Simulation summary

Task: estimate the TASK result for half-Heusler ScAuSn (space group F-43m).
Answer: calculated smallest vertical gap minus fundamental gap at the TASK level 1.18 eV